Ir2Ni (space group No. 63) by DFT (r2SCAN) → bulk modulus B 325 GPa
TaHf2S2Se4 (space group P3m1) by rev-vdW-DF2 → formation energy from the elements -1.26 eV/atom
HfRh2P2 (space group No. 164) by rMS-RPBEl → formation energy from the elements -0.94 eV/atom
Sr2ZrIrO6 (space group No. 12), at 4 GPa by DFT (LDA) → average DOS within approximately ±0.2 eV of the Fermi level 0.538 states/eV per atom, maximum site-projected spin moment 0.000 μ_B
InGa3AsSb3 (space group Amm2) by r2SCAN+D3(BJ) (remark: doubtful: the gap is so narrow that the bands may be inverted) → direction-averaged hole mass m_h (harmonic mean) 0.061 m0
Mn4GaTl (space group No. 65) by SCAN (remark: doubtful: it includes the strain energy of another functional's geometry) → formation energy from the elements 0.53 eV/atom
CaCoNiGe2 (space group I-4m2), -3% biaxial strain in the (001) plane, other dimensions held by DFT (r2SCAN) → net spin moment 0.19 μB/atom
Co2Se3 (space group R-3) by DFT (r2SCAN) → net spin moment 0.24 μB/atom